When CaY₂Zn₆ in P6/mmm is calculated with r²SCAN, the Zn–Zn nearest-neighbor distance is 2.55 angstrom, the nearest-neighbour Y–Zn distance is 3.12 angstrom and the nearest-neighbour Ca–Zn distance is 3.13 angstrom. We ran r²SCAN on Sr2TaN3 in C2/c and found that its energy separation between the two highest valence bands is 0.04 eV. We ran r²SCAN on Mg₂Rh₂In in Immm and found that its Rh-4d N(EF) per eV per Rh atom is 0.35, its In-5s N(EF) per eV per In atom is 0.076 and its In-5p N(EF) per eV per In atom is 0.28. When GaHfSe in P4/nmm is calculated with r²SCAN, the abs(CQ) for Hf is 328 MHz, the highest nuclear quadrupole resonance frequency of hafnium is 70.4 MHz, the electric field gradient (EFG) Vzz at selenium nuclei is -3.29 ×10²¹ V/m² and the EFG asymmetry (Se) is 0.00.